DFT results

cesium copper zirconium fluoride Cs2Cu3ZrF12 (P21/m, no. 11)
functional: r²SCAN+U
Cu–F nearest-neighbor distance: 1.89 Å
Zr–F nearest-neighbor distance: 2.01 Å
Cs–F nearest-neighbor distance: 2.98 Å